[LC-ωPBE-D3(BJ)/SMD//B3LYP-D4] breaking of the Si-C bond in a cluster model of SiC or SiCO, Si(OH)3-CH2Si(OH)3, by H2O in the aqueous phase, direct mechanism in pure water, no adduct, 3 extra explicit H2O, alternative to the lowest-energy path found (remark: this method missed its lab check): free energy of activation ΔG_act (25 °C, max. rise from reactants or any prior minimum) = 193.4 kJ/mol
[r2SCAN] amorphous ternary oxide containing indium and zinc in a mole ratio of 1 to 2, Zn atom (bonded to 4 O; 3.57 Å from the defect) at an O vacancy with two H 4.3 Å away (charge 0; as two H on metals; the missing O was bonded to 4 In; the metals nearest to the vacant site are In at 2.2 Å, In at 2.7 Å, In at 2.7 Å, In at 2.9 Å and Zn at 3.0 Å) (remark: such values missed their lab check; a learned potential made the glass; includes a lasting rearrangement of the glass): zinc-67 quadrupolar coupling C_Q = 28.9 MHz, asymmetry parameter η of the electric field gradient tensor = 0.64
[HSE06] wurtzite Al0.67Sc0.33N with As on 8.33% of the anion sites, stress-free, one quasi-random Al32Sc16N44As4 cell, single domain (remark: the same calculation in r2SCAN+rVV10 missed its lab check): d33 = 10.1 pm/V, d31 = -3.9 pm/V, d15 = -2.7 pm/V, effective piezoelectric coefficient d33,f of a clamped film along c = 6.67 pm/V
[r2SCAN] amorphous In-Ga oxide (In:Ga = 3:1), O atom (bonded to 4 In; 3.73 Å from the defect) at an O vacancy (charge +2; the missing O was bonded to 4 In; nearest metals In at 2.5 Å, In at 2.6 Å, In at 2.7 Å, In at 2.8 Å and Ga at 2.9 Å) (remark: such values missed their lab check; a learned potential made the glass): ¹⁷O C_Q = 2.29 MHz, asymmetry parameter η of the electric field gradient tensor = 0.53
[r2SCAN] 4H-SiC in P63mc, Mg on Si's site next to interstitial F, 4H polytype, charge +1, C1 but nearly Cs symmetry, local vibrational mode: the 5th highest of 5, mostly of atoms other than the defect's F and Mg, in a phonon gap (remark: its lab check passed, but had no case like this; the ground state's spin is unsure): vibrational frequency in the harmonic approximation = 644 cm⁻¹
[PBEsol] a single Au adatom at a B step (with a triangular microfacet) of Zn(0001) (remark: the same calculation in r2SCAN+rVV10 missed its lab check on barriers; the adatom is metastable, as it's lower once it enters or rearranges the surface): upper-terrace diffusion barrier (hopping) = 0.026 eV, activation energy for adatom hopping along the foot of the step = 0.372 eV, downhill hopping barrier across the step, from the upper edge = 0.090 eV, step-edge (Ehrlich–Schwoebel) barrier for interlayer hopping, descent saddle minus terrace saddle = -0.134 eV, interlayer diffusion barrier by the exchange (push-out) mechanism, from the upper step edge = 0.018 eV, EES (exchange), descent saddle relative to terrace saddle = -0.206 eV
[B3LYP-D4/C-PCM] third intermediate in the aqueous cleavage of the Si-N bond of Si(NHSiH3)(NH2)2-NHSiH3 (a cluster model of silicon nitride) by water, 3 further explicit waters, in pure water, associative path; at this point: adduct: interatomic distance r(Si-N) for the bond to the departing group = 1.747 Å, ∠(new ligand–central atom–leaving group) = 115 °
[r2SCAN] interstitial F in a non-crystalline In-Ga-Zn mixed oxide (In:Ga:Zn = 2:3:1 by moles of metal), EF − E_CBM = 0, Δμ = 0 with respect to ½F2 (remark: a learned potential made the glass; not checked against measurements): site-to-site standard deviation of the formation energy in charge state -1 = 0.27 eV
[TASK] C14 YOs2 (remark: not checked against measurements; the lattice has imaginary phonons at 295 K in one or more functionals): resistivity–mean free path product for transport along a, constant-λ approximation = 13.0 ×10⁻¹⁶ Ω m², resistivity–mean free path product for transport along c, constant-λ approximation = 7.81 ×10⁻¹⁶ Ω m², (ρ₀λ)_avg, average over transport directions, constant mean free path = 10.7 ×10⁻¹⁶ Ω m²
[r2SCAN] a Si dangling bond (backed by two C and one O) near the interface of SiO2 on 3C-SiC(001), 0.8 Å into the 3C-SiC from interface 1, total charge +1, reaction: Si-H + H on an anion → bare Si + H2 (remark: one path at one site in one model; the same calculation in HSE06 missed its lab check): energy of the initial state relative to the neutral dangling bond alone, H2 in the gas and a hole at the valence edge of 3C-SiC = -1.34 eV, energy of the final state relative to the neutral dangling bond alone, H2 in the gas and a hole at the valence edge of 3C-SiC = -1.29 eV
[HSE06] wurtzite ZnO in P6_3mc, hexagonal, C-on-O substitution, +3 charge state, spin 1/2, C relaxed to an interstitial-like position next to its vacated site (remark: rough, as an atom is too loosely held to be harmonic): smallest eigenvalue of the on-site force-constant matrix of C = 3.7 eV/Å², on-site force constant of C along the intermediate principal axis = 10.0 eV/Å², C self-force constant along the stiffest principal axis = 79.8 eV/Å²
[HSE06] α-quartz SiO2, Cd-on-Si substitution, charge -1, spin 1/2, about C1 symmetry, nucleus: Si with 4 O at 1.57 to 1.64 Å, 4.13 Å from the atom with the most spin (remark: the isotropic part lacks core polarization): ²⁹Si Fermi contact term = 0.95 MHz, silicon-29 dipolar hyperfine coupling constant (A∥ − A_iso)/2 = -0.29 MHz
[HSE06] near-interfacial P_Si defect with H incorporated in Si4O5N2-on-Si(001), in the silicon, 1.0 Å away from interface 1 (remark: one site in one model): total spin magnetic moment (q = +2) = 0.00 Bohr magnetons
[HSE06 on r2SCAN geometries] AlAs in F-43m, cubic, Mg_Al substitutional defect at a 30° Shockley partial with As core, Burgers vector 1/6⟨112⟩, line along ⟨110⟩, glide plane (111), core structure: glide set, with its core atoms paired along the line, one defect per 16.1 Å of line (remark: the same calculation in r2SCAN missed its lab check in Si; includes the potential of a charged line, which depends on the cell): segregation energy to the dislocation for charge state -1, sign chosen so that positive means attraction = 0.57 eV
[PBEsol ΔSCF on HSE06 geometries] heteroepitaxial Si0.5Ge0.5 on Si(001) constrained to the substrate's in-plane lattice constant, Si atom (bonded to 2 Ge at 2.39 Å and 1 Si at 2.48 Å; 2.0 Å from the defect's centre; 4.9 Å into the Si0.5Ge0.5 from the interface) at a Si vacancy (charge 0; 3.5 Å into the Si0.5Ge0.5 from the interface) in a stack (remark: atoms' shifts narrowly missed their lab check; one small model of the interface; the frozen core made Si's shifts 12% too large in test molecules): shift in the silicon 2p core-electron binding energy from its mean inside the pristine Si0.5Ge0.5 = 0.00 eV, initial-state contribution to the Si 2p core-level shift relative to the mean line position inside defect-free Si0.5Ge0.5 = 0.43 eV, contribution of final-state effects to the silicon 2p XPS peak shift from the mean position inside the Si0.5Ge0.5 without the defect = -0.43 eV
[r2SCAN on r2SCAN+rVV10 geometries] bare InAs(110) surface, adsorbed product of the step SiMe3(NMe2) → SiMe3* + NMe2*, surface concentration Γ = 0.64 nm⁻² (remark: the product may have lower forms): E_vac(with adsorbate) − E_vac(without adsorbate) = -0.26 eV